First-principles data

4H-carborundum, phosphorus atom occupying a silicon lattice site adjacent to the fluorine interstitial, 4H polytype, charge +1, spin 1/2, on the quasi-cubic site of Si, about C1 symmetry, nucleus: Si with 4 C at 1.86 to 1.90 Å, 1.9 Å from the atom with the most spin | HSE06 hybrid DFT (remark: this charge is never the stable one) | net unpaired spin inside the atomic Voronoi polyhedron: 0.000 electrons | s-projected spin magnetization within the atom's PAW sphere: -0.002 electrons | PAW-sphere p spin population of the atom: -0.008 electrons | d-orbital spin population in the atom's PAW sphere: 0.005 electrons
HfO2 [Pca21], Si on Hf's site next to Y on Hf's site, charge 0, spin 1/2, about C1 symmetry, nucleus: Y with 8 O at 2.21 to 2.81 Å, part of the defect, 4.44 Å from the atom with the most spin | DD-PBE0 on HSE06 geometries (remark: a lower, rearranged state exists; the electron may be partly the host's own) | net unpaired spin inside the atomic Voronoi polyhedron: 0.000 electrons
monoclinic zirconium(IV) oxide, rhodium atom occupying a zirconium lattice site, charge +2, spin 3/2, about C1 symmetry, nucleus: Rh with 6 O at 1.83 to 2.13 Å, part of the defect and with the most spin | DD-PBE0 on HSE06 geometries (remark: a lower, rearranged state exists) | net unpaired spin inside the atomic Voronoi polyhedron: 1.123 electrons
cubic indium monophosphide [#216], sodium atom occupying an indium lattice site, charge -1, spin 1/2, about C3v symmetry, nucleus: P with 4 In at 2.56 Å, 3.86 Å from the atom with the most spin, mean of 3 alike | r2SCAN on HSE06 geometries | net unpaired spin inside the atomic Voronoi polyhedron: 0.051 electrons
wurtzite aluminium nitride, calcium atom occupying an aluminum lattice site adjacent to a zirconium atom occupying an aluminum lattice site, charge -1, spin 1/2, about Cs symmetry, nucleus: Zr with 5 N at 2.07 to 2.73 Å, part of the defect and with the most spin | PBEsol on HSE06 geometries | net unpaired spin inside the atomic Voronoi polyhedron: 0.440 electrons
hafnium zirconate [#7], nitrogen atom occupying an oxygen lattice site adjacent to a tantalum atom occupying a hafnium lattice site, polar orthorhombic phase, Hf and Zr in alternate (001) planes, charge -1, spin 1/2, on the O site with 2 Hf and 2 Zr at a mean 2.19 Å, about C1 symmetry, nucleus: Hf with 7 O at 2.03 to 2.29 Å, 3.82 Å from the atom with the most spin | r2SCAN on HSE06 geometries | net unpaired spin inside the atomic Voronoi polyhedron: 0.003 electrons
elemental silicon-I, substitutional sulfur impurity adjacent to the nickel interstitial, charge +1, spin 1/2, about C1 symmetry, nucleus: Si with 4 Si at 2.34 to 2.36 Å, 7.01 Å from the atom with the most spin | DD-PBE0 on HSE06 geometries | net unpaired spin inside the atomic Voronoi polyhedron: 0.009 electrons
hafnium(IV) silicate [#141], fluorine atom occupying an oxygen lattice site adjacent to a missing oxygen atom, charge 0, spin 1/2, about Cs symmetry, nucleus: Hf with 1 F at 2.06 Å and 7 O at 2.07 to 2.29 Å, 4.36 Å from the atom with the most spin | PBEsol on HSE06 geometries (remark: this charge is never the stable one) | net unpaired spin inside the atomic Voronoi polyhedron: 0.007 electrons
zincblende SiGe, gallium atom occupying a silicon lattice site adjacent to a missing silicon atom, an ordered alloy, charge 0, spin 1/2, about C1 symmetry, nucleus: Ge with 3 Si at 2.42 to 2.51 Å, 3.71 Å from the atom with the most spin | HSE06 hybrid DFT | net unpaired spin inside the atomic Voronoi polyhedron: 0.038 electrons | s-projected spin magnetization within the atom's PAW sphere: 0.007 electrons | PAW-sphere p spin population of the atom: 0.014 electrons | d-orbital spin population in the atom's PAW sphere: 0.002 electrons
monoclinic gallium sesquioxide, iron atom occupying a gallium lattice site adjacent to a germanium atom occupying a gallium lattice site, charge +1, spin 5/2, on the Ga site with 4 O at a mean 1.84 Å and the Ga site with 6 O at a mean 2.00 Å, about C1 symmetry, nucleus: Fe with 6 O at 1.93 to 2.22 Å, part of the defect and with the most spin | DD-PBE0 on HSE06 geometries | net unpaired spin inside the atomic Voronoi polyhedron: 4.320 electrons
rutile tin(IV) oxide, niobium atom occupying a tin lattice site adjacent to a missing tin atom, charge -2, spin 1/2, about C1 symmetry, nucleus: Sn with 6 O at 2.02 to 2.07 Å, 2.06 Å from the atom with the most spin | PBEsol on HSE06 geometries | net unpaired spin inside the atomic Voronoi polyhedron: -0.006 electrons
beta-Si3N4 [P63/m], Hf on Si's site next to a vacancy of N, charge -2, spin 1/2, on the N site with 3 Si at a mean 1.74 Å, about Cs symmetry, nucleus: Si with 4 N at 1.71 to 1.75 Å, 5.2 Å from the atom with the most spin, mean of 2 alike | r2SCAN on HSE06 geometries | net unpaired spin inside the atomic Voronoi polyhedron: 0.003 electrons